compound & system & method & remark & shortest Ta–Ta bond [Å] & d_max(Ta–Ta) [Å] & minimum substrate–adsorbate bond length d(Ta–C) [Å] & distance from Ta to its farthest bonded C neighbour in the adsorbate [Å] & minimum substrate–adsorbate bond length d(Ta–O) [Å] & distance from Ta to its farthest bonded O neighbour in the adsorbate [Å] \\
\hline
clean Ta(110) & surface Ta atom (bonded to 10 Ta, and to 2 C and 2 O of the adsorbate; level with the adsorbate-free surface's top heavy atom; one of 2 alike) beside the adsorbed product of the step W(CO)5* → W(CO)4* + CO* (earlier: W(CO)6 dissociates at its bond to CO), coverage 0.81 per nm² & r2SCAN+rVV10 & the product may have lower forms & 2.80 & 3.65 & 2.21 & 2.22 & 2.21 & 2.23 \\